At the harmonic transition-state theory on optB88-vdW//rev-vdW-DF2 level, (CH3)2NNH2* → N(CH3)2* + NH2* on PF3/Mo(110) (PF3 precoverage = 3.6 nm⁻²) (surface cell area 1.12 nm²) (remark: the same calculation in rev-vdW-DF2 missed its lab check on clean surfaces' barriers; any barrier to entering the layer is left out; may be too fast, as any rise to the separated fragments isn't counted) shows a log10 γ (reaction probability per gas-phase collision with the surface, no blocking by the layer, 300 °C) of 0.0.
According to r²SCAN+rVV10//rev-vdW-DF2, scission of surface-bound SiClOCH(CH3)2 into surface-bound CH3CH(CH3)O and SiCl on the Si/Ti termination of Ti5Si3(0001) (remark: the same calculation in rev-vdW-DF2 missed its lab check; run without spin, with rev-vdW-DF2's change with spin added; the program warned about an electronic state; the barrier may be too low, as DFT didn't follow the whole path) has a forward barrier Ea,fwd, referenced to the adsorbed reactant of 0.71 eV.
According to r²SCAN+rVV10, the clean Nb(110) surface after uptake of 3.3 H atoms/nm² (0.92 nm² surface cell) (remark: this method missed its lab check on level shifts) has an E_vac − EF of 4.59 eV and a ΔΦ relative to the unmodified surface of -0.10 eV.
At the rev-vdW-DF2 level, Al(N(CH3)2)3(a) + ZrCl4(a) → Al(N(CH3)2)3Cl(a) + ZrCl3(a) on Al-terminated D023-ZrAl3 (110) (remark: this method missed its lab check) shows an activation energy Ea (reference: reactants adsorbed separately) of 1.46 eV.
At the optB88-vdW//rev-vdW-DF2 level, the reaction H2* + Cl* → HCl* + H* on Rh(211) precovered with 5.6 Cl per nm² (1.07 nm² cell) (remark: the same calculation in rev-vdW-DF2 missed its lab check on clean surfaces' barriers) shows an activation energy Ea (reference: reactants adsorbed separately) of 0.80 eV and an activation energy of the reverse reaction from the separately adsorbed products of 0.80 eV.
According to RPBE//rev-vdW-DF2, adsorbed SiH2I on the Ni-terminated δ-phase Ni2Si(100) slab (lattice parameters b < a < c) with a preadsorbed PF3 coverage of 2.9 nm⁻² (surface cell area 1.05 nm²) (remark: the same calculation in rev-vdW-DF2 missed its lab check on clean surfaces; the layer rearranges into a higher form than its reference, and a lower one may exist; a pose with a barely broken bond is lower; an adsorbed state may be short-lived) has a change in adsorbate binding energy from the clean surface (positive = weakened, negative = strengthened) of 0.69 eV.
At the r²SCAN molecular dynamics level, one impact of a neutral 50 eV Ar atom on Si(111), with one H on each top Si atom, after 7.8 exchanges per nm² of H for Cl (incident along the normal, on a line that passes 1.72 Å from Cl 2.1 Å above the top and 1.72 Å from Si at the top, slab at 0 K) (remark: one trajectory, not a mean) shows a projectile–Cl distance of closest approach of 1.92 Å, a projectile–Si distance of closest approach of 1.49 Å, an energy of the most energetic Si recoil in the target of 14.45 eV and an energy of the most energetic Cl recoil in the target of 4.52 eV.
At the harmonic transition-state theory on rev-vdW-DF2 level, the reaction MoO2Cl2* + SiI3* → MoO2Cl* + SiClI3* on Mo/Si-terminated tetragonal MoSi2(110) (remark: this method missed its lab check on barriers) shows a log10(kf/s⁻¹) at 200 °C, per site at unit coverages of 1.2, a log10(kf/s⁻¹) at 300 °C, per site at unit coverages of 3.2, a log10(kf/s⁻¹) at 400 °C, per site at unit coverages of 4.6 and a log10 kb (s⁻¹ per site, unit coverages) at 300 °C of 7.6.
At the rev-vdW-DF2 on r²SCAN+rVV10 geometries level, the reaction Ge-Se + H2S → Ge-SH + H-Se of one molecule with one Ge-Se bond in GeSe2 glass (at one 2.39 Å bond picked as typical, with the attacked Ge bonded to 4 Se, and the leaving Se to 1 Se and 1 Ge at an angle of 102° to the bond) (remark: barely checked against measurements; a learned potential made the glass; probably about 0.2 eV too low, to judge by coupled cluster on molecules; the highest of 3 saddles; includes a lasting rearrangement of the glass) shows a transition-state energy relative to the gas-phase molecule and pristine glass of 1.16 eV.
According to r²SCAN on HSE06 geometries, the (C_Al–C_Al) defect complex in α-Al2O3 (space group R-3c, No. 167) (charge +3, spin 1/2, about C1 symmetry, nucleus: O with 3 Al at 1.80 to 1.84 Å, 2.63 Å from the atom with the most spin) has a nuclear quadrupole coupling constant of ¹⁷O of 3.62 MHz and a net unpaired spin inside the atomic Voronoi polyhedron of 0.042 electrons.
At the r2SCAN meta-GGA level, Al_i in alpha-quartz GeO2 (space group P3121, No. 152) (in the lowest-energy configuration along its migration path) (remark: not checked against measurements) shows a defect relaxation volume in charge state +1 at EF = E_VBM of 28.1 Å^3 and a V_rel (q = +1, EF = CBM) of 34.8 Å^3.
At the r²SCAN+rVV10 level, the reaction O-AlMe2* + H2O → O-AlMe(OH)* + CH4 (co-reactant's ligand exchange; following O-H* + AlMe3 → O-AlMe2* + CH4; the grafted Al is bonded to one O and one OH of the surface) on hydroxylated monoclinic HfO2(-111), with 2.3 terminal OH and 2.3 bridging OH per nm² (1.31 nm² cell) shows an E_HOMO − E_vac of the slab before the reaction step of -6.57 eV, a lowest unoccupied orbital energy of the unreacted slab on the vacuum scale of -2.20 eV and a μz(TS) − μz(initial surface) per cell with z pointing out of the surface of 0.26 e Å.
At the r2SCAN meta-GGA level, an O atom (bonded to 1 In and 3 Zn; 2.73 Å from the defect) at an O vacancy with one H 2.2 Å away (charge -1; as H on metal; the missing O was bonded to 1 In and 3 Zn; the metals nearest to the vacant site are Zn at 1.6 Å, In at 1.9 Å, Zn at 2.1 Å, Zn at 2.2 Å and Zn at 3.2 Å) in amorphous indium zinc oxide with an atomic In:Zn ratio of 1:3 (remark: such values missed their lab check; a learned potential made the glass; the structure isn't a minimum in HSE06; it may ionize in a larger cell; metals trap two of the electrons, and in HSE06 such forms are almost never as stable as charge +1) shows a ¹⁷O quadrupolar coupling constant C_Q of 2.08 MHz and an EFG tensor asymmetry of 0.65.
According to HSE06 hybrid DFT, an H interstitial defect near the Al2SiO5–GaN(0001) interface (2.8 Å inside the amorphous Al2SiO5 from interface 2, where it meets the N face (000-1) of GaN, charge +1 geometry bonded to 1 O, charge -1 geometry bonded to 1 Al) (remark: one site in one model; its depth differs with its charge; this method missed its lab check; includes rebonding) has a mass-weighted structural difference between the equilibrium geometries in charge states +1 and -1 of 16.4 amu^½ Å.
At the HISS level, Sc_Zr in monoclinic ZrO2 (total spin moment of 1 μB in the 0 charge state and 0 μB in the -1 charge state) (remark: the same atoms are lower as another defect; such values missed their lab check) shows an effective vibrational quantum ħΩ at charge 0 along the generalized coordinate Q between charge states 0 and -1 of 38 meV, a structural relaxation energy of the q = -1 state from the atomic positions of the q = 0 state of 1.48 eV, a Huang–Rhys S of the final charge state -1 after a vertical transition at the geometry of charge state 0 of 33, an effective vibrational quantum ħΩ at charge -1 along the generalized coordinate Q between charge states 0 and -1 of 40 meV and a PL band width W(0 K) for electron capture by the 0 state of 0.61 eV.
At the r²SCAN+rVV10 level, the band of the O-H stretch of hydrogen-bonded OH bonded to Si (the higher in wavenumber of 2 such; 2 modes per cell) at the reacting site after the step O-H* + Hf(NMe2)4 → O-Hf(NMe2)3* + HNMe2 on (0001)-oriented β-Si3N4 with 6.0 OH and 6.0 NH surface species per nm² (cell area 1.5 nm²) (remark: the product may have lower forms) shows an average length of the stretching bonds of 0.976 Å, an axial component of the bond's Cartesian interatomic force constant of 42.1 eV/Å² and a hydrogen-to-nitrogen distance in the hydrogen bond of 1.95 Å.
According to ωB97X-D3(BJ), the reactant complex of the gas-phase abstraction Cu(iPr-amd) + O → Cu(CH3CH(CH3)NC(CH3)NC(CH3)CH3) + OH (triplet; iPr-amd: N,N'-diisopropylacetamidinate) has an entropy with respect to the infinitely separated reactants (298 K, 1 bar) of -110.7 J/(mol K), a length of the additional Cu-O bond between the two reactants of 1.76 Å, a Cu-O Mayer bond order (extra bond between the reactants) of 1.12, a Hirshfeld charge of the first reactant fragment of 0.36 e and an α minus β electron population on the first reactant's atoms of 0.86.
At the r²SCAN+rVV10 level, AlN with 33.3% cation-site Y doping in the layered-hexagonal (h-BN-type) phase, layers held planar (in-plane cell vectors of the wurtzite phase's (0001) plane scaled by -2% biaxial strain, one special quasi-random Al32Y16N48 cell) shows an average QTAIM atomic charge of Al of 2.48 e, an average QTAIM atomic charge of Y of 1.96 e and an average QTAIM atomic charge of N of -2.31 e.
At the HSE06 on r²SCAN geometries level, an O atom (bonded to 1 Ga and 3 Zn; 2.91 Å from the defect) (the lower in coupling of 2 such) at interstitial H (charge -1; as a hydroxyl; nearest metals Ga at 2.2 Å, Ga at 2.5 Å, Zn at 2.6 Å, Zn at 2.6 Å and Zn at 2.9 Å) in amorphous Ga-Zn oxide (Ga:Zn = 1:5) (remark: such values missed their lab check; a learned potential made the glass; it may ionize in a larger cell; metals trap two of the electrons, and in HSE06 such forms are almost never as stable as charge +1) shows a ¹⁷O quadrupolar coupling constant C_Q of -3.91 MHz.
According to rev-vdW-DF2 on r²SCAN+rVV10 geometries, a single O2 molecule on free-standing 1H-MoS2 monolayer with a nearest top-bottom pair of S vacancies (in the physisorbed state) (remark: the molecule can also react with the sheet) has a total magnetic moment μ_tot (spin contribution) of 2 Bohr magnetons.
According to r²SCAN-D4//ωB97X-D3(BJ), the NbBr5···HN(CH3)2 reactant complex on the gas-phase protonolysis pathway to Nb(N(CH3)2)Br4 + HBr (spin singlet) (remark: not checked against measurements) has a H_rel (298 K, separated reactants as zero) of -105.0 kJ/mol.
According to PBEsol on HSE06 geometries, Ti on Al's site next to Zn on Al's site in wurtzite AlN (space group P63mc) (charge -1, spin 1/2, about Cs symmetry, nucleus: Ti with 4 N at 1.90 to 2.10 Å, part of the defect and with the most spin) (remark: transition-metal guests' couplings missed their lab check; the orbital term is left out, and may be large) has a dipolar hyperfine constant T for ⁴⁷Ti (A∥ = a_iso + 2T) of 13.7 MHz.
According to PBEsol on HSE06 geometries, the (N_O–Ga_In) defect complex in cubic In2O3 (charge +3, spin 1, on the In site with 6 O at a mean 2.19 Å, about C1 symmetry, nucleus: In with 5 O at 2.08 to 2.17 Å, 2.9 Å from the atom with the most spin) (remark: the ground state is unsure) has a quadrupolar coupling constant CQ of ¹¹⁵In of 300 MHz and a net unpaired spin inside the atomic Voronoi polyhedron of 0.013 electrons.
According to HSE06 hybrid DFT, polar o-HfO2 with 6.25% of the cations replaced by Ho and 1.56% of the O sites left vacant as compensation (relaxed lattice parameters and positions (zero stress), one Hf30Ho2O63 SQS, no configurational averaging) (remark: not checked against measurements) has a VRH bulk modulus of 212 GPa and a shear modulus (Voigt–Reuss–Hill average) of 108 GPa.